* Bi6PbO12 (space group P-1, triclinic): r²SCAN magnetic moment 0.0 μB per atom